Calculations on CoCl2 + SiH2Cl2 → CoHCl + SiHCl3 (gas-phase ligand exchange) with ωB97X-D3(BJ) yield a Co-H distance (new bond in the first product) of 1.57 Å, a Co-H Mayer bond order (new bond in the first product) of 0.96, a Hirshfeld charge on the Co in the first product of 0.47 e, a Si-Cl distance (new bond in the second product) of 2.03 Å, a Si-Cl Mayer bond order (new bond in the second product) of 1.22 and a Hirshfeld charge on the Si in the second product of 0.35 e.